Simulation summary

When a single adsorbed silver atom on (110)-oriented molybdenum strained 1.5% in biaxial tension is calculated with transition-state theory on RPBE with r2SCAN+rVV10's prefactor (remark: not checked against measurements; only a scale, as the barrier is under 3 kT), the hop frequency per pathway in the easiest direction at 400 °C is 5.7e+10 s⁻¹. We ran LC-ωPBE-D3(BJ)/SMD//B3LYP-D4 on the aqueous cleavage of the Si-H bond of Si-H on the dimer of a nine-atom cage cut from Si(100) and capped with H (a cluster model of silicon) by NH2O⁻ (3 further explicit waters, etchant at 1 mol/L, associative path) (remark: this method missed its lab check; the change with temperature is unreliable) and found that its log10 k (Eyring, per bond, k in s⁻¹, 80 °C, 1 M etchant) is -0.8. We ran HISS on an oxygen vacancy close to the interface between amorphous SiO2 and (-201) β-Ga2O3 (3.7 Å into the β-Ga2O3 from interface 1, at a site bonded to 3 Ga) (remark: one site in one model; a nearby site is lower; a lower state of another sort isn't counted; not converged with the cell's size; the same calculation in HSE06 missed its lab check) and found that its (+2/0) CTL referenced to the VBM of β-Ga2O3 is 3.30 eV. We ran r2SCAN on InAlP2 (P-4m2) with a substitutional Mg concentration of 6.8×10²⁰/cm³ (6.25% of In lattice sites) (ordered alloy, periodic array of neutral dopants, at the undoped r2SCAN lattice, no spin-orbit coupling) (remark: the same calculation in HSE06 missed its lab check) and found that its optical (conductivity) effective mass of holes is 0.695 m0 and its unscreened plasma energy ħω_p is 1.16 eV. We ran optB88-vdW//rev-vdW-DF2 on the reaction Ru(CH2CHCHCH2)(PhEt)* → Ru(CH2CHCHCH)(PhEt)* + H* on Ru(0001) (PhEt: ethylbenzene) (remark: this method puts whole depositions too far uphill; a bond is so stretched that an adsorbate may be little more than its pieces) and found that its ΔE_rxn (species adsorbed separately) is -0.70 eV. When the ligand transfer F* + AlCl(CH3)2 → Cl* + AlF(CH3)2, which hands Cl to a top Zr atom (originally bonded to 5 F and 3 O; already with 2 Cl in place of as many F) on F-terminated m-ZrO2(-111) (18.0 F nm⁻²) (1.33 nm² cell) is calculated with rev-vdW-DF2//r2SCAN+rVV10 (remark: r2SCAN+rVV10 missed its lab check on barriers; the starting surface has a lower form; the surface is metastable, as it has a lower form), the E_a from the adsorbed state is 0.76 eV, the apparent activation barrier relative to the separated reactants is -0.41 eV and the reverse barrier from the adsorbed products is 0.39 eV. When the band of the bend of CH bonded to two C and Pt (mixed with the C-C stretch of CH bonded to two C and Pt; the 3rd highest in wavenumber of 6 such; one mode per cell) at the reacting site after the step Pt(MeCp)Me3 → C9H15Pt* + H* (Pt(MeCp)Me3 dissociates at a C-H bond of the ring's methyl) on Ir(111)-(2×2)-O (fcc hollow, 1/4 ML) (1.0 nm² cell) is calculated with r2SCAN+rVV10 (remark: the product may have lower forms), the relative weight of the specified vibration in the band is 54 %. We ran PBEsol on HSE06 geometries on interstitial H (charge +1; 0.6 Å into the Si from the interface; nearest its centre are H at 0.0 Å, Si at 1.6 Å and Si at 1.6 Å) in a stack of SiO2 film on the Si(110) substrate (remark: atoms' shifts narrowly missed their lab check; one small model of the interface) and found that its initial-state ΔBE(Si 2p) due to the defect (single atom, lower ΔBE of 2 site types 1.6 Å from defect center) is 0.97 eV, its defect-induced initial-state Si 2p binding-energy shift for one atom 1.6 Å from the defect center (higher-valued of 2 site types at that distance) is 1.04 eV, its change in initial-state O 1s binding energy caused by the defect at one atom 2.4 Å from its centre is 0.73 eV, its change in initial-state O 1s binding energy caused by the defect at one atom 2.5 Å from its centre is 0.67 eV, its change in initial-state Si 2p binding energy caused by the defect at one atom 3.0 Å from its centre is 0.48 eV and its change in initial-state O 1s binding energy caused by the defect at one atom 3.1 Å from its centre is 0.44 eV. We ran ωB97X-D3(BJ) on the gas-phase ligand exchange PtF6 + SiH2Cl2 → PtClF5 + SiH2ClF and found that its S(TS) − S(reactants) at 298 K and 1 bar, triplet path, step 1 of 2, reactants at infinite separation is -143.6 J/(mol K) and its zero-point term in the enthalpy of activation of step 1 of 2 on the triplet pathway, referenced to separated reactants is 1.6 kJ mol⁻¹. When the scandium–oxygen complex (Sc_Si–O_C) in 4H-SiC (in its lowest form at each charge) is calculated with HSE06 (remark: not checked against measurements), the hydrostatic strain-induced shift in formation energy for charge state q = -1 at ΔV/V = -1.5%, with E_F at the valence band maximum is 243 meV, the hydrostatic strain-induced shift in formation energy for charge state q = -1 at ΔV/V = +1.5%, with E_F at the valence band maximum is -241 meV, the formation energy at -2% (001) biaxial strain relative to the unstrained crystal, charge state -1, Fermi level at the valence band maximum is 315 meV, the formation energy at +2% (001) biaxial strain relative to the unstrained crystal, charge state -1, Fermi level at the valence band maximum is -518 meV, the formation energy at -1% strain under [100] uniaxial stress relative to the unstrained crystal, charge state -1, energetically most favourable orientation, Fermi level at the valence band maximum is -38 meV and the formation energy at +1% strain under [100] uniaxial stress relative to the unstrained crystal, charge state -1, energetically most favourable orientation, Fermi level at the valence band maximum is -144 meV. When the band of the Mo-O stretch of OH bonded to Mo (one mode per cell) at the reacting site before the step O-MoCl3(OH)* + H2O → O-MoCl2(OH)2* + HCl (earlier: MoCl5 binds at O-H and loses Cl as HCl, then H2O replaces the grafted group's Cl with OH, releasing HCl) on α-cristobalite SiO2(101) surface with 4.9 single silanol groups per nm² (1.6 nm² cell) is calculated with PBEsol (remark: not checked against measurements; less sure, as it couples to atoms that were held), the infrared band strength per cell for out-of-plane polarisation is 4.4 km/mol. When the band of the antisymmetric C-H stretch of CH3 bonded to Al (4 modes per cell) at the reacting site after the step O-SiMe3* + AlMe3 → O-AlMe2* + SiMe4 (earlier: SiMe3(NMe2) binds at O-H and loses NMe2 as HNMe2) on hydroxylated α-Al2O3(0001) surface with 15.3 bridging OH groups per nm² (1.4 nm² cell) is calculated with r2SCAN+rVV10 (remark: not checked against measurements; the product may have lower forms), the infrared band strength per cell for out-of-plane polarisation is 33 km/mol.